compound; space group; system; functional; remark; result
InAlPAs; R3m; -0.5% biaxial strain in the (0001) plane; SevenNet-l3i5 (machine-learned potential); -; atomic volume 24.5 A^3/atom
PbZr3O4F6; Fm-3m; +1.5% biaxial strain in the (001) plane; CHGNet 0.3.0 (machine-learned potential); -; "energy relative to the unstrained structure 2.773 meV per atom; mean biaxial stress (tension positive) 2.227 GPa"
LiInTe2; Imma; -; PBEsol; -; ΘD (elastic) 179.9 K
AlN (aluminum nitride); -; two-dimensional (2D) nanosheet; PBE; -; conduction-band effective mass 0.50 mₑ
Janus PtSSe; P3m1; P3m1 order with 50% unlike pairs; PBE+D3(BJ); -; atomic volume 18.4 A^3/atom
PtPdSi2; Pmn21; +1.2% uniaxial strain along [100]; PBEsol; -; "a-axis length 3.577 Å; lattice parameter b 5.529 Å; lattice parameter c 5.961 Å; density 10.07 g/cm3; average nearest-neighbor distance 2.422 Å; shortest Pd–X distance (X in the first shell) 2.412 Å"
ScCu3In2O6; C2/m; +1.6% biaxial strain in the (001) plane, other dimensions held; PBEsol; -; "average nearest-neighbor distance 1.920 Å; shortest O–X distance (X in the first shell) 1.830 Å; maximum distance from O to its first-shell neighbors 1.831 Å"
WNbTe4; P21/m; -; LDA; doubtful: it includes the strain energy of another functional's geometry; ΔEf -0.25 eV atom⁻¹